crystal; symmetry; case; theory; remark; result
NaBa2PtO6; P4/mmm, #123; -; r²SCAN; -; heat of formation -1.43 eV atom⁻¹
YCuS2; Pnma, #62; -; PBEsol; -; ΔE (vs. C2/m phase) 12.42 meV atom⁻¹
W6Mo3Cr3C7N5; P1, #1; -; r²SCAN; -; longest W bond length in the first coordination shell 2.253 Å
Y3CoZn2; P4/mmm, #123; at a pressure of 3 GPa; LDA; doubtful: the average over energy may be far from the value at the Fermi level itself, and can even change the other way; electronic density of states near the Fermi level (within about 0.2 eV) 0.845 states/eV per atom
MoCu3; Pmmn, #59; -; r²SCAN; -; electronic density of states near the Fermi level (within about 0.2 eV) 0.798 states/eV per atom
TaW2Co; Fm-3m, #225; -; PBEsol; "not the ground state; without LO-TO splitting"; highest Γ-point phonon frequency 207 cm⁻¹
LiPd2Zn; Fm-3m, #225; -; HSEsol; -; cell volume per atom 13.1 A^3/atom
PdNiCuSn; Pmmm; +3.6% shear strain between [001] and [010]; MACE-MPA-0 (machine-learned potential); without LO-TO splitting; highest Γ-point phonon frequency 207 cm⁻¹